Formula, Symmetry, Case, Functional, Remark, Work function Φ [eV]
(110)-oriented La2AsTe surface, "P4/mmm, No. 123", 6.3 Å film, HSE06, -, 2.94
(100)-oriented CrRu2 surface, "C2/m, No. 12", 9.3 Å film, r²SCAN+rVV10, -, 4.49
(001)-oriented Sc2O surface, "I4_1/amd, No. 141", 12.0 Å film, vdW-DF-cx, -, 2.21
La2Ru2Ga2C, -, "(100) film, about 13 Å thick (on the ordered crystal's own axes), with In for the outermost Ga", WC, -, 3.82
Pu2Ni2In, P4/mbm, "(100) surface, 3.5 Å film", PBEsol+SOC, not the ground state, 2.92
(001)-oriented AuIn3 surface, "Pmmn, No. 59", 18.1 Å film, HSE06, doubtful, 3.90
(11-20)-oriented Mg4Pd2GaAl surface, "P-6m2, No. 187", 4.4 Å film, BEEF-vdW, -, 3.99
NbWS3Se, -, sheet, HSE06, doubtful, 6.07
(100)-oriented TiW2NbO8 surface, "Cmm2, No. 35", 10.1 Å film, HSE06, -, 3.85
(0001)-oriented Ba3SrPt3 surface, "R-3, No. 148", 12.0 Å film, LDA, -, 2.31
(11-20)-oriented CrRh3 surface, "P-6m2, No. 187", 6.6 Å film, GGA-PBEsol, -, 4.43
BaGa3, -, "(10-11) film, about 7 Å thick, with Al for the outermost Ga", r²SCAN, -, 3.58
AuSnAs, C2, "(100) surface, 16.7 Å film", OFR2, -, 4.85
(11-20)-oriented Sc4Pt2AgZn surface, "R-3m, No. 166", 4.7 Å film, HSE06, -, 3.56
HfTiNi2, -, "(11-20) film, about 8 Å thick (on the ordered crystal's own axes)", r²SCAN, -, 3.93
BaMgAu, P-62m, "(10-10) surface, 14.0 Å film", r²SCAN, -, 2.20